{"formula": "MoSi2", "sg": "I4/mmm", "case": "(001) cleavage with Cu replacing Mo atoms at the fracture plane, C11b, Cu areal density 2.44 atoms/nm², i.e. 1 per 4 primitive cells of the cleavage plane, no net charge, cleavage between layers separated by 1.33 Å, symmetric Si termination", "xc": "r2SCAN+rVV10 on r2SCAN geometries", "remark": "not checked against measurements", "change in the work of rigid separation from the pure host value, per copper atom [eV]": -2.12, "peak cohesive stress in unrelaxed cleavage, approximated by the stress at r2SCAN's peak-stress opening [GPa]": 31.8, "relative change in peak traction compared with the pure crystal, estimated at the r2SCAN peak opening [%]": -12.4}
{"formula": "surface reaction Nb(CH3)3Cl2(a) → Nb(CH3)2Cl2(a) + CH3(a) on Si-terminated NbSi2(10-12) with I preadsorbed at 5.2 atoms nm⁻²", "case": "surface cell area 1.53 nm²", "xc": "optB88-vdW//rev-vdW-DF2", "remark": "the same calculation in rev-vdW-DF2 missed its lab check on clean surfaces' barriers; the layer rearranges into a higher form than its reference, and a lower one may exist", "ETS − EIS, with the adsorbed reactant as initial state [eV]": 2.48, "saddle-point energy with respect to the gaseous reactant [eV]": 1.66}
{"formula": "Ir(acac)3* on the Ir(100) surface", "case": "acac: acetylacetonate", "xc": "rev-vdW-DF2", "remark": "this method missed its lab check", "energy of adsorption (negative = exothermic) [eV]": -3.12, "ΔEf [Ir(s), CH4(g), H2O(g), H2(g) reference] [eV]": 14.17}
{"formula": "sapphire (Al2O3)", "case": "Cu interstitial, total magnetic moment 2 μB for q = +3 and 1 μB for q = +2", "xc": "DD-r2SCAN", "remark": "such barriers missed their lab check, and real ones can be far lower", "height of the crossing point above the initial-state minimum in the configuration coordinate diagram, hole capture at q = +2 [eV]": 0.03, "hole capture barrier from Marcus theory (initial charge state +2) [eV]": 0.02}